Calculated properties

compound, symmetry, system, theory, remark, result
monoclinic TaNaOCl4, No. 12, -, r2SCAN+D3(BJ), -, volume 22 Å³ per atom
tetragonal Hf2ZrCo3 intermetallic, No. 123, "(110) slab, 6.6-Å-thick slab", HSE06, -, density of states within about 0.2 eV of the Fermi level 0.529 states/eV per atom; spin polarisation near the Fermi level -12.82 %; largest spin moment on one atom 1.661 μB
rhombohedral Na4HgP2 (sodium mercury phosphide), No. 166, -, HSE06@PBE, -, calculated smallest direct gap 1.804 eV
orthorhombic Pt3ZnSb2 (platinum zinc antimonide), No. 63, -, optB88-vdW, doubtful: it includes the strain energy of another functional's geometry, energy of formation -0.3 eV per atom
stannite Cu2CdSnSe4, I-42m, "As substituting for Cu, 12.5% As", r2SCAN, doubtful: the cell's symmetry or starting geometry may have kept it from a lower structure, lattice constant a 5.932 Å; lattice constant c 11.59 Å; mean distance from the doped site to its 4 nearest neighbours 2.647 Å; change in volume per atom 3.694 %
rhombohedral ZrBrCl, No. 160, "two-dimensional structure, 1-layer", r2SCAN+D3(BJ), -, mean electron mass 0.93 electron masses
Pd5Ag, -, "(010) film, about 12 Å thick, with Pt for the outermost Pd", r2SCAN, -, work function 5.8 eV
monoclinic ScLuCl4Br2, No. 5, -, SCAN, doubtful: it includes the strain energy of another functional's geometry, energy of formation -2.4 eV per atom
tetragonal Sr2MgIn7 intermetallic, No. 115, "neutral antisite strontium on the magnesium sublattice, 40-atom cell, μi = μi(pure element)", HSE06, doubtful: it includes the strain energy of another functional's geometry, defect formation energy 0.6 eV
Ba2MnO4, I4/mmm, "(001) surface, 13.1 Å film", HSE06, not the ground state; doubtful: it includes the strain energy of another functional's geometry, surface energy 0.3 J/m²
trigonal Sc3GeS2, No. 164, "(11-20) slab, 3.7-Å-thick slab", r2SCAN+SOC, doubtful: it includes the strain energy of another functional's geometry, surface energy 1.2 J/m²
TaCrAlC, P-6m2, -, LDA, -, net moment 0.1 μB per atom
kagome-staircase nickel orthovanadate, -, "fluorine substitutional on oxygen (site 2 of 3), 1 out of 16", r2SCAN, doubtful, lattice constant a 5.898 Å; lattice constant b 11.41 Å; lattice constant c 8.202 Å; mean distance from the doped site to its nearest neighbour 1.917 Å; change in volume per atom 0.743 %
cubic Cr4SnS8 (chromium tin sulfide), No. 216, -, TM, doubtful: it includes the strain energy of another functional's geometry, energy of formation -0.5 eV per atom
MoVSe2Te2, P3m1, -, HSEsol, -, largest spin moment on one atom 1.290 μB
monoclinic RuBaO4F, No. 12, -, MS-PBEl, -, calculated widest gap near the Fermi level 1.796 eV; calculated gap between filled and empty levels 0.000 eV